Simulation summary

WC gives the Pd-In-Al compound Pd2InAl in P4/mmm an E_f of -0.72 eV/atom.

DFT-PBEsol gives AlCl2F2K in P4/mmm a calculated minimum vertical band gap of 5.300 eV.

DFT-r2SCAN gives InVSe2 in P-6m2 an E_f of -0.67 eV/atom.

DFT-r2SCAN gives the Ti-W-Pd compound Ti3WPd2 in Cmmm (at 4.5 GPa) a lattice constant a of 4.388 Å, a unit cell dimension b of 13.04 Å, a unit cell dimension c of 3.193 Å, a crystal density of 9.819 g cm⁻³, a nearest-neighbor distance averaged over all atoms of 2.675 Å and a shortest Pd–neighbor distance in the first coordination shell of 2.716 Å.